First-principles data

formula  case  method  remark  result
a-SiO2 with 4.1 F atoms/nm²  etch step (*O)SiF3 + H2O(g) → *OH + SiF3(OH)(g) (H2O breaking the last Si-O back bond; once the site has reacted with 2 HF), reaction site: Si, initial bonds to F: 1.56, 1.57 and 1.57 Å, to O: 1.60 Å, bond broken: 1.60 Å, cell area: 1.45 nm²  HSE06-D3(BJ)//r²SCAN+rVV10  r2SCAN+rVV10 missed its lab check on barriers; one patch of a glass that a learned potential made; one site of one small amorphous model; the surface is metastable, as it has a lower form  activation energy from the adsorbed state 1.25 eV; E(TS) − E(separated reactants) 0.69 eV; backward barrier from the surface-bound products 0.93 eV
non-crystalline Si2N2O with functional groups at areal densities of 1.7 nm⁻² (NH2), 3.4 nm⁻² (OH) and 3.4 nm⁻² (NH)  etch step (*NH)2(*O)SiF + HCl(g) → (*NH)(*O)SiClF + *NH2 (HCl breaking the Si-N back bond), Si–F = 1.59 Å, Si–O = 1.64 Å and Si–N = 1.69/1.71 Å at the reacting Si before scission of its 1.71 Å bond, 1.18 nm² supercell  r²SCAN+rVV10  this method missed its lab check on barriers; a higher saddle may lie on the way; a proton is already shared or passed in the adsorbed state; its edge-sharing tetrahedra may be unusually reactive; one patch of a glass that a learned potential made; one site of one small amorphous model; the saddle covers only a later part of the step; the surface is metastable, as it has a lower form  activation energy from the adsorbed state 1.05 eV
H12Si108 model of a-Si:H with 10% H  reaction Si-H + CH3OH → Si-OCH3 + H2 of one molecule with one Si-H bond, attack on Si at one representative 1.5 Å bond, its nearest-neighbour distances being 1.50 Å to H and 2.33, 2.35 and 2.48 Å to Si, with the outgoing H attached to 1 Si  PBE0-D3(BJ) on r²SCAN+rVV10 geometries  barely checked against measurements; a learned potential made the glass; other bonds change too; probably about 0.2 eV too low, to judge by coupled cluster on molecules; the highest of 2 saddles  reaction barrier measured from the molecule's most stable state beside the bond 2.33 eV
a-Nb2O5  reaction Nb-O + CH3OH → Nb-OCH3 + H-O of one molecule with one Nb-O bond, for the bond with the lowest-energy transition state found  r²SCAN+rVV10  barely checked against measurements; a learned potential made the glass; probably about 0.2 eV too low, to judge by coupled cluster on molecules; the search is unsure in glasses with a metal; the attacked bond doesn't fully break  reaction barrier measured from the molecule's most stable state beside the bond 0.28 eV
bare bixbyite In2O3(111)  etch step *In + *OH + HF(g) → *In-F + H2O(g) (HF turning OH into H2O; once the site has reacted with 1 HF), 1.78 nm² cell  r²SCAN+rVV10  not checked against measurements; the barrier may be largely the molecule's release from another site  activation energy from the adsorbed state 1.17 eV; E(TS) − E(separated reactants) -0.03 eV; backward barrier from the surface-bound products 0.55 eV
bare InP(110) surface  reaction GaCl3(g) → GaCl2* + Cl* (dissociative adsorption; GaCl2 goes to the P atom and Cl to the In atom) at two bonded surface atoms (bare In and bare P), periodic surface cell, 1.47 nm²  ωB97M-V//r²SCAN+rVV10  r2SCAN+rVV10 missed its lab check on barriers  activation energy from the adsorbed state 0.83 eV; apparent activation energy (TS relative to the separated reactants) -1.70 eV; activation energy of the reverse reaction 0.28 eV
otherwise clean GaN(10-10) containing one In in the nearest equivalent top site not bonded to the site  reaction NH3(g) + CH3* → NH2* + CH4(g) (exchange with a surface group; the molecule's H atom bonds to the surface group's C atom, and the rest of the molecule stays on the surface) at a surface Ga atom, neighbouring N site occupied by H, cell area 1.32 nm²  HSE06-D3(BJ)//r²SCAN+rVV10  not checked against measurements; a higher saddle may lie on the way; the barrier may be largely the molecule's release from another site; the saddle may be that of another motion  activation energy from the adsorbed state 1.54 eV; apparent activation energy (TS relative to the separated reactants) -0.11 eV; reverse barrier height with respect to an intermediate 1.41 eV
clean rhenium (0001) surface  reaction SiH4 → SiH3* + H* (dissociative adsorption), periodic surface cell, 1.05 nm²  RPBE//r²SCAN+rVV10  r2SCAN+rVV10 missed its lab check on barriers  activation energy from the adsorbed state 0.06 eV; apparent activation energy (TS relative to the separated reactants) -1.88 eV; activation energy of the reverse reaction 0.26 eV
Si0.5Ge0.5(100)-(2×1), with one H on each dimer atom  etch step (*Si)2Si(OH)2 + H2O(g) + H2O(g) → (*Si)Si(OH)3 + *SiH + H2O(g) (H2O breaking the Si-Si back bond, with a second H2O as the proton's relay; once the site has reacted with 1 H2O), at the Si that starts bonded to O at 1.64, O at 1.65, Si at 2.36 and Si at 2.36 Å, whose 2.36 Å bond breaks, 1.22 nm² cell  rev-vdW-DF2//r²SCAN+rVV10  r2SCAN+rVV10 missed its lab check on barriers; one random arrangement of the alloy  activation energy from the adsorbed state 1.49 eV; E(TS) − E(separated reactants) 0.44 eV; backward barrier from the surface-bound products 1.43 eV
Ge(110) with every top Ge atom bearing a single H  etch step (*Ge)GeF3 + F(g) → *Ge• + GeF4(g) (F• breaking the last Ge-Ge back bond; once the site has reacted with 2 HF), 1.36 nm^2 surface supercell  r²SCAN+rVV10  this method missed its lab check on barriers; no saddle was found; semilocal DFT tends to lower or remove radicals' barriers  barrier height measured from the initial state of the reaction path 0.00 eV; max_(i<j) (E_j − E_i) along the reaction path, including desorption 0.31 eV
β-Si3N4(0001) with a mixed termination of 6.0 NH2 nm⁻² and 6.0 NH nm⁻²  etch step (*N)2(*NH)SiCl + HCl(g) → (*N)(*NH)SiCl2 + *NH (HCl breaking the Si-N back bond (to *N)), supercell cross-section 1.50 nm²  rev-vdW-DF2//r²SCAN+rVV10  r2SCAN+rVV10 missed its lab check on barriers; a higher saddle may lie on the way; a proton is already shared or passed in the adsorbed state; the saddle covers only part of the step  activation energy from the adsorbed state 2.93 eV
a-CaMgSi2O6  reaction Mg-O + NH3 → Mg-NH2 + H-O of one molecule with one Mg-O bond, one representative bond (d = 1.96 Å), attacked Mg with 4 O neighbours, leaving O with 1 Si, 1 Mg and 1 Ca neighbours at 104° and 127° to the bond  r²SCAN on r²SCAN+rVV10 geometries  barely checked against measurements; a learned potential made the glass; other bonds change too; probably about 0.2 eV too low, to judge by coupled cluster on molecules; the search is unsure in glasses with a metal; includes the molecule's move from another atom, where it may react more easily; the attacked bond doesn't fully break  reaction barrier measured from the molecule's most stable state beside the bond 1.70 eV
H/Ge(001)-(2×1), H-covered everywhere but the reaction site  reaction SiH3CH3(g) → SiH2CH3* + H* (dissociative adsorption; SiH2CH3 goes to the Ge atom and H to the Sn atom) at the two atoms of one dimer (bare Ge and bare Sn), periodic surface cell, 2.56 nm²  HSE06-D3(BJ)//r²SCAN+rVV10 with a ωB97M-V cluster correction  r2SCAN+rVV10 missed its lab check on barriers  activation energy from the adsorbed state 1.22 eV; apparent activation energy (TS relative to the separated reactants) 0.63 eV; activation energy of the reverse reaction 2.17 eV; overall activation energy, largest rise from any state to a later one 1.22 eV
pristine α-Al2O3(0001)  etch step NF3(g) → F (on 1 Al) + NF2 (on 1 O), with the surface's O-Al and O-Al formed (NF3 breaking its N-F bond), 1.37 nm^2 surface supercell  HSE06-D3(BJ)//r²SCAN+rVV10  not checked against measurements; a lower path may exist  activation energy from the adsorbed state 0.45 eV; energy of the transition state relative to the isolated reactants -0.11 eV; activation energy of the reverse reaction 1.74 eV; overall energy barrier (largest energy rise from any state to any later state) 0.45 eV
4H-SiC(0001) with a monolayer of H (one on each outermost Si atom)  etch step (*C)3Si• + CH3Cl(g) → (*C)3SiCl + CH3(g) (the dangling bond taking Cl from CH3Cl), supercell cross-section 0.98 nm²  rev-vdW-DF2//r²SCAN+rVV10  r2SCAN+rVV10 missed its lab check on barriers; on the hexagonally stacked one of this polytype's two terraces; semilocal DFT tends to lower or remove radicals' barriers  activation energy from the adsorbed state 0.06 eV; E(TS) − E(separated reactants) -0.15 eV; backward barrier from the surface-bound products 0.89 eV; ΔE_overall (maximum of later-state minus earlier-state energy, incl. desorption) 0.10 eV
clean (001) surface of GaAs in the β2(2×4) structure  reaction Sb(CH3)3(g) → Sb(CH3)2* + CH3* (dissociative adsorption; Sb(CH3)2 goes to the As atom and CH3 to the Ga atom) at a threefold atom at the trench's edge and the dimer atom that it bears (bare Ga and bare As), periodic surface cell, 2.55 nm²  rev-vdW-DF2//r²SCAN+rVV10  r2SCAN+rVV10 missed its lab check on barriers; a higher saddle may lie on the way; a lower path may exist  activation energy from the adsorbed state 1.65 eV; apparent activation energy (TS relative to the separated reactants) 0.67 eV; activation energy of the reverse reaction 1.83 eV
β-Ga2O3(010) with a hydroxyl coverage of 5.8 terminal plus 5.8 bridging OH per nm²  reaction O-H* + SiH3(NiPr2) → O-SiH3* + HNiPr2 (first ligand exchange), slab area 1.37 nm² per cell  r²SCAN+rVV10  this method missed its lab check on barriers; other bonds change too  activation energy from the adsorbed state 0.37 eV; ΔE‡ relative to separated reactants -0.47 eV; backward activation energy from the adsorbed product complex 0.76 eV; effective activation barrier E_eff (maximum height of any state above any preceding state, desorption included) 0.54 eV
monoclinic HfO2(-111) hydroxylated to 2.3 terminal OH/nm² and 2.3 bridging OH/nm²  reaction O-H* + ZnCl2 → O-ZnCl* + HCl (first ligand exchange), slab area 1.31 nm² per cell  HSE06-D3(BJ)//r²SCAN+rVV10  r2SCAN+rVV10 missed its lab check on barriers  activation energy from the adsorbed state 2.38 eV; ΔE‡ relative to separated reactants -0.29 eV; backward activation energy from the adsorbed product complex 0.06 eV
hydroxylated anatase TiO2(001) surface with a terminal OH density of 4.7 nm⁻²  reaction O-H* + O-Ti(NEtMe)3* → (O)2Ti(NEtMe)2* + HNEtMe (later ligand exchange; following O-H* + Ti(NEtMe)4 → O-Ti(NEtMe)3* + HNEtMe; the grafted Ti is bonded to one O of the surface), periodic surface cell, 1.28 nm²  rev-vdW-DF2//r²SCAN+rVV10  r2SCAN+rVV10 missed its lab check on barriers; may be largely strain; the forward barrier counts from a state in which a bond has already changed; the starting surface has a lower form  E_a (relative to an intermediate) 0.15 eV; reverse barrier height with respect to an intermediate 0.29 eV; ΔE‡_overall, largest rise from any state to a subsequent one, desorption step included 0.27 eV
otherwise clean InAs(110)  reaction AsH3(g) + CH3* → AsH2* + CH4(g) (exchange with a surface group; the molecule's H atom bonds to the surface group's C atom, and the rest of the molecule stays on the surface) at a surface In atom, a neighbouring As bears H, 1.57 nm² cell  RPBE//r²SCAN+rVV10  not checked against measurements  activation energy from the adsorbed state 1.00 eV; apparent activation energy (TS relative to the separated reactants) 0.98 eV; backward barrier from the adsorbed products 1.87 eV
clean GaSb(110)  reaction NH3(g) → NH2* + H* (dissociative adsorption; NH2 goes to the Ga atom and H to the Sb atom) at two bonded surface atoms (bare Ga and bare Sb), 1.58 nm² cell  ωB97M-V//r²SCAN+rVV10  r2SCAN+rVV10 missed its lab check on barriers  activation energy from the adsorbed state 2.29 eV; apparent activation energy (TS relative to the separated reactants) 1.05 eV; activation energy of the reverse reaction 0.83 eV
bare diamond(100), with symmetric dimers (2×1)  etch step XeF2(g) → F (on 1 C) + XeF (on 1 C) (XeF2 breaking its Xe-F bond), 1.01 nm² cell  r²SCAN+rVV10  not checked against measurements; r2SCAN+rVV10's magnetism here may be an artefact  activation energy from the adsorbed state 0.11 eV; E(TS) − E(separated reactants) -0.27 eV; reverse barrier height 2.58 eV; overall activation energy (maximum energy increase from any state to any subsequent state) 0.11 eV
a-ZrSiO4  reaction Si-O + NH3 → Si-NH2 + H-O of one molecule with one Si-O bond, site selected as typical, Si–O distance 1.64 Å, first shell of 4 O for the attacked Si and 2 Si for the leaving O, Si–O–Si = 120°  r²SCAN+rVV10  barely checked against measurements; a learned potential made the glass; other bonds change too; probably about 0.2 eV too low, to judge by coupled cluster on molecules; the search is unsure in glasses with a metal; the highest of 2 saddles; includes the molecule's move from another atom, where it may react more easily  reaction barrier measured from the molecule's most stable state beside the bond 2.58 eV
bare Al(111)  reaction Cu(acac)2 → Cu(acac)* + acac* (dissociative adsorption), 1.10 nm² cell  rev-vdW-DF2//r²SCAN+rVV10  r2SCAN+rVV10 missed its lab check on barriers; a barrierless path may exist; a higher saddle may lie on the way; crowded by its periodic images; the saddle covers only a later part of the step  forward barrier from the beginning of the reaction path 0.05 eV; apparent activation energy (TS relative to the separated reactants) -2.94 eV